Computed values

PBEsol run on OH/H-terminated Si(100)-(2×1) (one of each per dimer, all OH on the same side of the dimer row), band of the bend of OH bonded to Si (one mode per cell) at the reacting site after the step O-H* + HfCl4 → O-HfCl3* + HCl, 1.2 nm² supercell (remark: not checked against measurements; the product may have lower forms; rough, from few k-points) finished: infrared intensity (per cell, summed over both in-plane directions) = 130 km/mol
ωB97M-V/SMD//B3LYP-D4 with 12 explicit outer waters run on [MoO3(C2O4)(H2O)]2- (solvent: water), octahedral, singlet, ligand bound by 2 carboxyl O; ligand, in any protonation state: oxalate finished: total intrinsic atomic orbital charge on the outer waters = -0.33 e
scalar-relativistic r2SCAN run on isolated neutral Re–Hg atom pair, lowest electronic state found, head-on collision, vs. center-of-mass energy (remark: not checked against measurements; lacks spin-orbit coupling, which matters here) finished: distance of closest approach (at 1 eV) = 2.325 Å, distance of closest approach (at 3 eV) = 2.118 Å, distance of closest approach (at 10 eV) = 1.847 Å, distance of closest approach (at 30 eV) = 1.572 Å, distance of closest approach (at 100 eV) = 1.272 Å
r2SCAN on r2SCAN+rVV10 geometries run on bare RuAl(110), surface Ru atom (bonded to 6 Al and 4 Ru, and to N of the adsorbate; 0.2 Å above the adsorbate-free surface's top heavy atom) beside intact adsorbed N2O, coverage 1.00 per nm² (remark: at best metastable, as a reacted form is lower) finished: Bader charge of Ru (ground state) = -1.17 e, Bader charge of Ru (with the core hole, counting its charge) = -1.12 e
LAK on r2SCAN geometries run on a-InGaZnO4 (cooling rate 270 K/ps), In atom (bonded to 5 O; 3.62 Å from the defect) at an O vacancy holding two H (charge 0; as two H on metals; the missing O was bonded to 2 Ga and 1 Zn; nearest metals Zn at 1.8 Å, Ga at 2.0 Å, Ga at 2.2 Å, In at 3.6 Å and Zn at 3.7 Å) (remark: such values missed their lab check, which had only other elements; a learned potential made the glass; includes a lasting rearrangement of the glass) finished: quadrupole coupling C_Q of ¹¹⁵In = -246 MHz
r2SCAN-D4/SMD//B3LYP-D4 run on cleavage of the Si–Si bond in the Si cluster model SiH2(OH)-Si(SiH3)3 by aqueous HF2⁻, associative pathway, 3 additional explicit waters, etchant concentration 1 mol/L (remark: this method missed its lab check) finished: Gibbs energy barrier at 25 °C (largest rise from the reactants or any minimum reached first) = 42.8 kJ/mol, log10 of the Eyring rate per bond in s⁻¹ (25 °C, 1 mol/L of etchant) = 5.3
transition-state theory on ωB97M-V//r2SCAN+rVV10 run on otherwise clean GaAs(001)-β2(2×4), reaction PH2* → PH* + H* (decomposition of an adsorbed fragment; the group's H moves to a surface As atom that is three or more bonds from its site, and its P atom bonds to a surface Ga atom that is two bonds from its site) at a threefold atom at the trench's edge and the dimer atom that it bears (Ga-PH2 and As-H), 2.55 nm² cell (remark: r2SCAN+rVV10 missed its lab check on barriers) finished: log10 of the rate constant of crossing the barrier in s⁻¹ (400 °C) = 2.1, log10 of the rate constant of crossing the barrier in s⁻¹ (550 °C) = 3.8, log10 of the rate constant of crossing the barrier in s⁻¹ (700 °C) = 5.0
optB88-vdW//rev-vdW-DF2 run on (100)-oriented tetragonal VAl3 surface (I4/mmm, #139), axes: 3.8 × 3.8 × 8.3 Å (remark: not checked against measurements) finished: work function = 4.61 eV
ωB97M-V//ωB97X-D3(BJ) run on the gas-phase dissociative electron attachment e⁻ + OsH2 → OsH⁻ + H (remark: not checked against measurements; a ground state's spin is unsure) finished: thermochemical threshold energy at 0 K = 1.96 eV
B3LYP-D4/C-PCM with no outer waters run on [Fe(HCO3)(OH)(H2O)4]+ (solvent: water), octahedral, sextet, ligand bound by 1 O, protonated at O; ligand, in any protonation state: carbonate finished: bond length from Fe to the ligand's O = 1.981 Å, bond length from Fe to hydroxide = 1.839 Å, shortest bond length from Fe to water = 2.123 Å, longest bond length from Fe to water = 2.146 Å
optB88-vdW on rev-vdW-DF2 geometries run on bare m-HfO2(-111) surface, ordered monolayer of the phosphonic acid C4H11O3P (R-PO(OH)2 → RPO3H* + H*, R = butyl, H* on a surface anion) (remark: not checked against measurements; a small difference, which magnifies errors; at one density or more, a proton has passed between the heads, so the equation gives their average form; at one density or more, protons moved, so the layer isn't quite the equation's product) finished: reaction energy per added molecule (on going from 2.29 to 4.58 per nm², negative if favourable) = -2.3 eV
r2SCAN run on 4H-SiC, Fe in an interstitial position (Fe_{i}), 4H phase, in the -2 charge state finished: distance from Fe to C (the 4 nearest C) = 2.02 Å, stretching force constant between Fe and C (the 4 nearest C) = 11.1 eV/Å², distance from Fe to Si (the 6 nearest Si) = 2.21 Å, stretching force constant between Fe and Si (the 6 nearest Si) = 5.8 eV/Å²
r2SCAN with HSE06 band edges run on tetragonal ZrO2, Cr-for-Zr substitution (Cr_{Zr}) (remark: such peaks were too low in GaN; this method missed its lab check on levels) finished: emission peak if radiative (electron capture at charge 0) = 1.23 eV
DD-PBE0 on HSE06 geometries run on alpha-quartz SiO2 (P3_221, #154), complex of a Zr-for-Si substitution and an O-site vacancy (Zr_{Si}–V_{O}), charge +1, spin 1/2, about C1 symmetry, nucleus: O with 2 Si at 1.59 to 1.65 Å, 1.59 Å from the atom with the most spin (remark: this charge is never the stable one) finished: isotropic ¹⁷O hyperfine coupling a = -64.6 MHz, axial ¹⁷O hyperfine coupling b (A∥ = a + 2b) = -12.3 MHz, quadrupole coupling eQVzz/h of ¹⁷O = -5.29 MHz, net spin on the atom (in its Voronoi cell) = 0.076 electrons
r2SCAN run on manganese substituted for copper at the (112)[1-10] symmetrical tilt grain boundary in theta-CuAl2, site of lowest segregation energy, one solute atom per 0.83 nm² finished: shortest Mn-Al distance from the solute = 2.48 Å, shortest Mn-Cu distance from the solute = 2.53 Å, Bader charge of the Mn solute = -2.24 e, Hirshfeld magnetic moment of the Mn solute = 2.23 μB, Voronoi volume of the Mn solute = 12.5 Å³
HSE06 run on Si dangling bond (backed by two N and one O) with added OH near the interface of Si2N2O on Si(001), in the amorphous Si2N2O, 3.5 Å away from interface 1 (remark: one site in one model; the site was built around H, so may be tight; a lower structure may be missing; not checked against measurements) finished: passivation reaction energy (negative if exothermic) exchanging atoms with O2 molecules and H2 molecules (Fermi level at mid-gap of Si) = -5.11 eV, passivation reaction energy (negative if exothermic) from H2O, releasing 1/2 H2 (Fermi level at mid-gap of Si) = -2.50 eV
B3LYP-D4/C-PCM run on first transition state in the aqueous cleavage of the Si-N bond of Si(OSiH3)3-NHSiH3 (a cluster model of silicon oxynitride) by water, 3 further explicit waters, in pure water, associative path; at this point: Si-O forms finished: Si-N distance (bond to the leaving group) = 1.724 Å, magnitude of the imaginary frequency = 84 cm-1, Si-O distance (forming bond) = 2.246 Å, angle between the forming bond and the bond to the leaving group = 84 degrees
r2SCAN run on cubic TaC (Fm-3m, #225), Al-for-C substitution (Al_{C}), chemical potentials bounded by the elemental phases or spontaneous vacancy formation, competing compounds not considered (remark: not checked against measurements) finished: solution energy (Ta-rich, Al from bulk Al) = 5.36 eV, solution energy (C-rich, Al from bulk Al) = 5.99 eV
DD-r2SCAN run on periclase (MgO), complex of a Li-for-Mg substitution and a Mg-site vacancy (Li_{Mg}–V_{Mg}), most stable configuration of each charge state (remark: the supercell may bias an open shell's anisotropy; not checked against measurements) finished: lowest principal value of the elastic dipole (positive if it expands the crystal) (charge -1, Fermi level at the valence band top) = 1.8 eV, middle principal value of the elastic dipole (positive if it expands the crystal) (charge -1, Fermi level at the valence band top) = 3.2 eV, highest principal value of the elastic dipole (positive if it expands the crystal) (charge -1, Fermi level at the valence band top) = 3.8 eV
r2SCAN run on C interstitial at the coincidence-site-lattice interface between B20 CoSi(001) and Ti-terminated TiN(111), 1 solute per 1.15 nm², 6:15 surface unit cell match, twist angle 0°, TiN strain 1.5% and -2.4% (remark: not checked against measurements; an idealized interface, with no sites tried inside the TiN; the host has moments that may be an artifact; the interface was relaxed in a higher electronic state; the conductor would break within itself first) finished: free-surface segregation energy from an interstitial site in bulk CoSi (negative if bound) (solute on the TiN fracture surface) = -4.46 eV
PBEsol run on Sc at the Σ5 (310)[001] symmetric tilt grain boundary in fcc Cu, 1.24 solute atoms per nm² (remark: the same calculation in r2SCAN missed its lab check) finished: segregation energy from its most stable site in bulk Cu (negative if bound) (most stable site) = -1.42 eV
r2SCAN+rVV10 run on Er-doped α-PbO2-type TiO2 (2 Er_Ti + 1 V_O per 16 f.u.), stress-free, lowest-energy arrangement identified (remark: this method missed its lab check; the rutile cell can't hold a distortion that may lower it; the α-PbO2-type cell is partly reconstructed; these methods wrongly put other TiO2 phases below rutile; the α-PbO2-type cell's phonons weren't tested) finished: energy relative to the rutile phase = -43.7 meV per formula unit
ωB97M-V//ωB97X-D3(BJ) run on gaseous RuF(OH), name: fluoro(hydroxo)ruthenium (remark: not checked against measurements; a ground state's spin is unsure) finished: adiabatic ionization energy = 9.46 eV
scalar-relativistic MP2 run on isolated neutral Kr–Os atom pair, state: lowest found, energy reference: free atoms (remark: not checked against measurements) finished: interaction energy (0.5 Å apart) = 3216.5 eV, interaction energy (0.6 Å apart) = 1686.0 eV, interaction energy (0.7 Å apart) = 957.0 eV, interaction energy (0.8 Å apart) = 576.8 eV, interaction energy (0.9 Å apart) = 358.5 eV, interaction energy (1 Å apart) = 226.1 eV
harmonic transition-state theory on RPBE//rev-vdW-DF2 run on NCCN* → CCN* + N* on Rh(211) finished: log10 of the forward rate constant in s⁻¹ (200 °C) = 7.8, log10 of the forward rate constant in s⁻¹ (300 °C) = 8.9, log10 of the forward rate constant in s⁻¹ (400 °C) = 9.6, log10 of the backward rate constant in s⁻¹ (300 °C, per site at unit coverages) = 1.8
ωB97M-V/SMD//B3LYP-D4 run on the first intermediate in the aqueous cleavage of the Si-O bond of Si((CH2)3NH2)(OH)2-OSiH3 (a cluster model of a low-k film or a silane's monolayer) by water, 3 further explicit waters, in pure water, associative path; at this point: adduct finished: Si-O Wiberg bond order (bond to the leaving group) = 0.59, intrinsic atomic orbital charge on the central Si = 1.76 e, intrinsic atomic orbital charge on the leaving O = -1.04 e
HSE06 run on tetragonal P42/nmc phase of Hf0.75Zr0.25O2 with 1.56% of the O sublattice left vacant without charge compensation, 0 GPa, Hf24Zr8O63 quasirandom supercell, single configuration (remark: not checked against measurements) finished: calculated band gap (counting any defect levels) = 2.33 eV
r2SCAN+rVV10 run on Zn/Hf co-substituted wurtzite AlN with cation-site fractions of 4.17% Zn and 4.17% Hf, zero pressure, one Al44Zn2Hf2N48 SQS, single-domain state finished: clamped-ion piezoelectric constant e33 = -0.48 C/m², internal-strain part of the piezoelectric constant e33 = 2.11 C/m², clamped-ion elastic constant C33 = 458 GPa
CCSD(T)//PBE0-D3(BJ) run on gas-phase reaction BBr3 + NH3 → BBr2(NH2) + HBr (remark: not checked against measurements) finished: reaction enthalpy at 298 K = -63.9 kJ/mol
HSE06 on r2SCAN geometries run on amorphous In-Ga-Zn oxide (In:Ga:Zn = 10:1:1), In atom (bonded to 5 O; 2.97 Å from the defect) at an O vacancy holding two H (charge 0; as two H on metals; the missing O was bonded to 4 In; nearest metals In at 2.1 Å, In at 2.2 Å, In at 2.3 Å, In at 2.3 Å and In at 3.4 Å) (remark: such values missed their lab check, which had only other elements; a learned potential made the glass) finished: quadrupole coupling C_Q of ¹¹⁵In = 185 MHz
PBE0-D3(BJ)/SMD//B3LYP-D4 with no outer waters run on the aqueous conversion of [In(NH3)(OH)(H2O)4]²⁺ (octahedral, singlet) to [In(NH3)(OH)(H2O)5]²⁺ (pentagonal bipyramidal, singlet), balanced by liquid water (remark: not checked against measurements) finished: standard Gibbs energy change at 25 °C = 16.7 kJ/mol
r2SCAN+rVV10 run on silver (100) surface, bare before adsorption, with 9.0 × 10¹⁴ Cl atoms/cm² adsorbed, surface unit cell of 1.33 nm² (remark: a rebuilt layer, which a real surface needn't reach; from a provisional projection) finished: mean ICOHP of the intact back bonds to Ag before the modification (lifted surface Ag bonded to 3 Cl of the added atoms) = -0.77 eV, mean ICOHP of the intact back bonds to Ag after the modification (lifted surface Ag bonded to 3 Cl of the added atoms) = -0.50 eV